First-principles data

With r2SCAN, we obtain for the (0 1 0) facet of monoclinic CdO₃Sn (space group P2₁/m) (11.4 Å thin film) an ionization energy of 6.0 eV. With LDA, we obtain for the (1 0 0) facet of monoclinic ClNaO₂ (space group C2/c) (14.5 Å thin film) an ionization energy of 5.3 eV. Calculations on a sheet of triclinic AgBSe₂ (space group P1̄) (2-layer slab) with rVV10 yield an ionization energy of 5.6 eV. With r2SCAN, we obtain for the (101̄0) facet of trigonal Br₆Cs₂MnSr (space group P3̄m1) (13.3 Å thin film) an ionization energy of 5.4 eV. Calculations on the (001) surface of Na5BrI4 (space group I4/mmm) (15.8 Å film) with optPBE-vdW yield an ionization energy of 6.2 eV. Calculations on the (0 1 0) facet of monoclinic As₂Ga₂InSb (space group Cm) (10.5 Å thin film) with HSE06 yield an ionization energy of 5.2 eV. Calculations on the (1 0 0) facet of monoclinic MgO₆Zn₅ (space group C2/m) (6.4 Å thin film) with HSE06 yield an ionization energy of 5.8 eV. Calculations on a sheet of STeW with LAK yield an ionization energy of 5.0 eV. With LDA, we obtain for the (11-20) surface of Sr2AuN (space group R-3m) (7.6 Å film) an ionization energy of 3.0 eV. With HSE06, we obtain for the (001) surface of CdAs2 (space group P21/c) (8.2 Å film) an ionization energy of 4.9 eV. With vdW-DF3-opt2, we obtain for the (112̄0) facet of rhombohedral ordered CdS₀.₄Se₀.₆ (space group R3m) (8.5 Å thin film) an ionization energy of 5.9 eV. Calculations on the (001) surface of CsInBr2 (space group C2/c) (6.7 Å film) with r2SCAN yield an ionization energy of 4.5 eV.